Calculated properties

rhombohedral Rh3Ca2As [R-3m] (+0.5% equibiaxial strain in (0001)) was studied in PBEsol, where its minimum optical phonon frequency ω_min at the Γ point (imaginary modes negative) equals 96.27 1/cm.
rhombohedral Sn4S7Se [R3m] was studied in PET-OMat-S (machine-learned potential), where its bulk modulus B equals 37 GPa.
rhombohedral ZnMg2Cd2Se5 [R3m] was studied in r2SCAN, where its reciprocal of the direction-averaged inverse hole effective mass equals 0.424 m0.
Within HSE06, Nb2IrPt5 [I4/mmm] (-2% uniaxial strain along [100]) (remark: without LO-TO splitting) is found to have a highest-frequency Γ mode without LO–TO splitting of 188 1/cm.
Within PBEsol, rhombohedral BiLiS2 [R-3m] (-1.5% equibiaxial strain in (0001)) is found to have a strain energy of 3.351 meV atom⁻¹ and an average of the two in-plane principal stresses (tension taken as positive) of -1.717 GPa.
monoclinic Ag2B2STe2Se [C2] was studied in PBEsol, where its calculated E_gap equals 0.62 eV.
Within r2SCAN, orthorhombic Zn3MgSe3Te [Amm2] is found to have a minimum optical phonon frequency ω_min at the Γ point (imaginary modes negative) of 51.05 1/cm, a relative permittivity ε_r (electronic contribution, averaged over directions) of 6.153 and a mean long-wavelength refractive index of 2.480.
tetragonal Be2Li2PSb [P4mm] was studied in PBEsol, where its bulk modulus B equals 53 GPa.